First-principles data

According to r²SCAN+rVV10, polar orthorhombic Hf0.5Zr0.5O2 with Ge substituting for 6.25% of the cations ((001) film at +1% biaxial strain, one quasi-random Hf15Zr15Ge2O64 cell, uniform polarization reversal with oxygen crossing the cation planes, through Pbcm) (remark: not checked against measurements) has a polarisation switching barrier of 180.0 meV per formula unit, an energy offset of the reversed-polarization state from the starting state, without dopant migration of -0.2 meV per formula unit and a ferroelectric polarization Ps along c, half of the total reversal 2P_s of 79.0 μC/cm2. At the HSE06 on r²SCAN+rVV10 geometries level, polar orthorhombic (Pca21) Hf0.5Zr0.5O2 with B on 6.25% of the cation sites and compensating vacancies on 1.56% of the O sites (stress-free, one quasi-random Hf15Zr15B2O63 cell, uniform polarization reversal through the tetragonal structure) (remark: not checked against measurements; the tetragonal structure is distorted) shows a polarisation switching barrier of 89.4 meV per formula unit. According to r²SCAN+rVV10, polar orthorhombic (Pca21) HfO2 with Al on 6.25% of the cation sites and compensating vacancies on 1.56% of the O sites ((001) film at -1% biaxial strain, one quasi-random Hf30Al2O63 cell, uniform polarization reversal with the polar and spacer layers swapping roles) (remark: not checked against measurements) has a polarisation switching barrier of 62.0 meV per formula unit, an energy offset of the reversed-polarization state from the starting state, without dopant migration of 27.3 meV per formula unit and a ferroelectric polarization Ps along c, half of the total reversal 2P_s of 48.4 μC/cm2. According to DFT-LDA, polar orthorhombic Hf0.5Zr0.5O2 with Ce substituting for 6.25% of the cations ((111) film at 0% biaxial strain, one quasi-random Hf15Zr15Ce2O64 cell, uniform polarization reversal with oxygen crossing the cation planes, through Pbcm) (remark: not checked against measurements) has a polarisation switching barrier of 151.9 meV per formula unit, an energy offset of the reversed-polarization state from the starting state, without dopant migration of 0.0 meV per formula unit and a ferroelectric polarization Ps along c, half of the total reversal 2P_s of 68.5 μC/cm2. At the r²SCAN level, polar orthorhombic (Pca21) Hf0.5Zr0.5O2 ((111) film at -2% biaxial strain, one quasi-random Hf16Zr16O64 cell, uniform polarization reversal with the polar and spacer layers swapping roles) (remark: not checked against measurements) shows a polarisation switching barrier of 45.3 meV per formula unit and a ferroelectric polarization Ps along c, half of the total reversal 2P_s of 55.8 μC/cm2. According to DFT-LDA, orthorhombic Pca2_1 ZrO2 doped with Sn on 6.25% of the cation sites, with uncompensated vacancies on 1.56% of the O sites (stress-free, one quasi-random Zr30Sn2O63 cell, uniform polarization reversal with oxygen crossing the cation planes, through Pbcm) (remark: not checked against measurements) has a polarisation switching barrier of 121.6 meV per formula unit, an energy offset of the reversed-polarization state from the starting state, without dopant migration of 0.3 meV per formula unit and a ferroelectric polarization Ps along c, half of the total reversal 2P_s of 66.3 μC/cm2. According to r²SCAN, polar orthorhombic (Pca21) ZrO2 with Gd on 6.25% of the cation sites and compensating vacancies on 1.56% of the O sites ((001) film at -3% biaxial strain, one quasi-random Zr30Gd2O63 cell, lowest unconstrained path found for polarization reversal in 32 formula units) (remark: not checked against measurements; the path passes a structure below both polar states) has a polarisation switching barrier of 21.9 meV per formula unit. At the r²SCAN+rVV10 level, Ga-substituted wurtzite Al0.67Sc0.33N (16.7% cation-site substitution) ((0001) film at +3% biaxial strain, one quasi-random Al24Sc16Ga8N48 cell, lowest unconstrained path found for polarization reversal in 48 formula units) (remark: not checked against measurements) shows a polarisation switching barrier of 50.8 meV per formula unit. At the HSE06 on r²SCAN+rVV10 geometries level, polar orthorhombic (Pca21) Hf0.5Zr0.5O2 with Y on 6.25% of the cation sites and compensating vacancies on 1.56% of the O sites ((111) film at -1% biaxial strain, one quasi-random Hf15Zr15Y2O63 cell, uniform polarization reversal with oxygen crossing the cation planes, through Pbcm) (remark: not checked against measurements) shows a polarisation switching barrier of 170.5 meV per formula unit. According to r²SCAN+rVV10, GaN (wurtzite), Sr content 8.33% and Zr content 8.33% of cation sites (stress-free, one quasi-random Ga40Sr4Zr4N48 cell, lowest unconstrained path found for polarization reversal in 48 formula units) (remark: not checked against measurements) has a polarisation switching barrier of 93.4 meV per formula unit. At the r²SCAN+rVV10 level, wurtzite AlN with Ca on 16.7% of the cation sites and Ta on 8.33% of the cation sites (stress-free, one quasi-random Al36Ca8Ta4N48 cell, uniform polarization reversal through the layered hexagonal structure) (remark: not checked against measurements) shows a polarisation switching barrier of 205.3 meV per formula unit, an energy offset of the reversed-polarization state from the starting state, without dopant migration of 19.9 meV per formula unit and a ferroelectric polarization Ps along c, half of the total reversal 2P_s of 122.5 μC/cm2. According to DFT-LDA, Sc- and Nb-codoped o-HfO2 (Pca2₁), Sc at 3.12% and Nb at 3.12% of the cation sublattice (stress-free, one quasi-random Hf30ScNbO64 cell, uniform polarization reversal through the tetragonal structure) (remark: not checked against measurements) has a polarisation switching barrier of 75.6 meV per formula unit, an energy offset of the reversed-polarization state from the starting state, without dopant migration of -0.1 meV per formula unit and a ferroelectric polarization Ps along c, half of the total reversal 2P_s of 57.1 μC/cm2. At the r²SCAN level, Gd-substituted wurtzite AlN (16.7% cation-site substitution) ((0001) film at +3% biaxial strain, one quasi-random Al40Gd8N48 cell, lowest unconstrained path found for polarization reversal in 48 formula units) (remark: not checked against measurements) shows a polarisation switching barrier of 50.8 meV per formula unit. At the r²SCAN level, polar orthorhombic (Pca21) HfO2 with Mg on 3.12% of the cation sites and compensating vacancies on 1.56% of the O sites ((001) film at -3% biaxial strain, one quasi-random Hf31MgO63 cell, lowest unconstrained path found for polarization reversal in 32 formula units) (remark: not checked against measurements; the path passes a structure below both polar states) shows a polarisation switching barrier of 27.0 meV per formula unit. At the GGA-PBEsol level, HfO2 in the polar orthorhombic Pca2_1 phase ((101) film at +2% biaxial strain, uniform polarization reversal through the tetragonal structure) (remark: not checked against measurements) shows a polarisation switching barrier of 60.5 meV per formula unit and a ferroelectric polarization Ps along c, half of the total reversal 2P_s of 49.2 μC/cm2. At the r²SCAN level, wurtzite GaN with Ca on 25% of the cation sites and Hf on 25% of the cation sites (stress-free, one quasi-random Ga24Ca12Hf12N48 cell, uniform polarization reversal through the layered hexagonal structure) (remark: not checked against measurements) shows a polarisation switching barrier of 139.6 meV per formula unit, an energy offset of the reversed-polarization state from the starting state, without dopant migration of -3.3 meV per formula unit and a ferroelectric polarization Ps along c, half of the total reversal 2P_s of 99.6 μC/cm2. According to GGA-PBEsol, charge-compensated Gd/Sc co-doped polar orthorhombic Hf0.5Zr0.5O2 (Pca2_1) with Gd on 6.25% and Sc on 6.25% of cation sites and vacancies on 3.12% of O sites (stress-free, one quasi-random Hf14Zr14Gd2Sc2O62 cell, uniform polarization reversal with the polar and spacer layers swapping roles) (remark: not checked against measurements; the polar phase is strongly distorted) has a polarisation switching barrier of 35.6 meV per formula unit, an energy offset of the reversed-polarization state from the starting state, without dopant migration of 34.2 meV per formula unit and a ferroelectric polarization Ps along c, half of the total reversal 2P_s of 34.0 μC/cm2. According to r²SCAN+rVV10, AlN (wurtzite), Mg content 16.7% and V content 8.33% of cation sites (stress-free, one quasi-random Al36Mg8V4N48 cell, uniform polarization reversal through the layered hexagonal structure) (remark: not checked against measurements) has a polarisation switching barrier of 146.9 meV per formula unit, an energy offset of the reversed-polarization state from the starting state, without dopant migration of 6.9 meV per formula unit and a ferroelectric polarization Ps along c, half of the total reversal 2P_s of 131.2 μC/cm2. At the r²SCAN+rVV10 level, polar orthorhombic (Pca21) Hf0.5Zr0.5O2 with La on 6.25% of the cation sites and compensating vacancies on 1.56% of the O sites ((111) film at +3% biaxial strain, one quasi-random Hf15Zr15La2O63 cell, lowest unconstrained path found for polarization reversal in 32 formula units) (remark: not checked against measurements) shows a polarisation switching barrier of 30.2 meV per formula unit. At the r²SCAN+rVV10 level, wurtzite Al0.83Sc0.17N with Gd on 8.33% of the cation sites (stress-free, one quasi-random Al36Sc8Gd4N48 cell, lowest unconstrained path found for polarization reversal in 48 formula units) (remark: not checked against measurements) shows a polarisation switching barrier of 63.4 meV per formula unit. According to HSE06 on r²SCAN+rVV10 geometries, polar orthorhombic (Pca21) HfO2 with Ca on 3.12% of the cation sites and compensating vacancies on 1.56% of the O sites ((001) film at -1% biaxial strain, one quasi-random Hf31CaO63 cell, uniform polarization reversal with oxygen crossing the cation planes, through Pbcm) (remark: not checked against measurements) has a polarisation switching barrier of 184.7 meV per formula unit. At the HSE06 on r²SCAN+rVV10 geometries level, charge-compensated Gd/Ge co-doped polar orthorhombic Hf0.5Zr0.5O2 (Pca2_1) with Gd on 6.25% and Ge on 3.12% of cation sites and vacancies on 1.56% of O sites (stress-free, one quasi-random Zr15Hf14Gd2GeO63 cell, uniform polarization reversal through the tetragonal structure) (remark: not checked against measurements) shows a polarisation switching barrier of 38.5 meV per formula unit. At the GGA-PBEsol level, polar orthorhombic (Pca21) HfO2 with Se on 6.25% of the anion sites (stress-free, Hf32O60Se4 cell, uniform polarization reversal with oxygen crossing the cation planes, through Pbcm) (remark: not checked against measurements) shows a polarisation switching barrier of 76.1 meV per formula unit, an energy offset of the reversed-polarization state from the starting state, without dopant migration of -0.1 meV per formula unit and a ferroelectric polarization Ps along c, half of the total reversal 2P_s of 50.2 μC/cm2. At the r²SCAN+rVV10 level, polar orthorhombic Hf0.25Zr0.75O2 with Ce substituting for 3.12% of the cations (stress-free, one quasi-random Zr24Hf7CeO64 cell, lowest unconstrained path found for polarization reversal in 32 formula units) (remark: not checked against measurements; its saddle is one of uniform reversal) shows a polarisation switching barrier of 43.3 meV per formula unit.